First-principles data

BaSrAu2Sn2 [Imm2] / r2SCAN (remark: doubtful: it includes the strain energy of another functional's geometry) / ΔE_mix vs. P63/mmc BaAuSn and P63/mmc SrAuSn 15.33 meV per atom